Computed values

r²SCAN+U shifted to the HSE06 gap predicts that Mn3(P2O7)2 (P1) has a refractive index at 589 nm (at 8° from b) of 1.43, a refractive index at 589 nm (at 49° from a) of 1.70 and a refractive index at 589 nm (at 39° from c) of 2.14.
r²SCAN+rVV10 shifted to the HSE06 gap gives C9H6DyN3O7 (P-1) a refractive index at 589 nm (at 9° from a) of 1.63, a refractive index at 589 nm (at 40° from c) of 1.93 and a refractive index at 589 nm (at 31° from b) of 2.03.
r²SCAN shifted to the HSE06 gap gives InF3 (Pnma) a refractive index at 589 nm (along a) of 1.62, a refractive index at 589 nm (along b) of 1.59 and a refractive index at 589 nm (along c) of 1.58. In the lab, InF3 (R-3c) shows a refractive index of 1.449 (at 589 nm, in the basal plane) and a refractive index of 1.43 (at 589 nm, along c).
r²SCAN+U shifted to the HSE06 gap predicts that CaVF5 (P21/c) has a refractive index at 589 nm (along c) of 1.45, a refractive index at 589 nm (perpendicular to the bc plane) of 1.50 and a refractive index at 589 nm (along b) of 1.50.